Si, C_{i}-F_{i} complex, charge 0, Cs symmetry, local vibrational mode: the 2nd highest of 3
functional: HSE06 at r2SCAN's lattice
vibrational wavenumber in the harmonic approximation using a cell with 64 sites and a single k point: 854 cm^-1